{"formula": "hydroxyl-covered monoclinic HfO2(-111) with OH densities of 2.3 nm⁻² (terminal) and 2.3 nm⁻² (bridging)", "case": "Se atom (bonded to 2 H, and to Hf of the surface) of intact adsorbed H2Se, at a coverage of 0.76/nm²", "xc": "HSE06 ΔSCF on r²SCAN+rVV10 geometries", "remark": "not checked against measurements; at best metastable, as a reacted form is lower", "core-level Se 3d5/2 binding-energy shift (relative to Se bonded to 2 H in gaseous H2Se) [eV]": -0.85}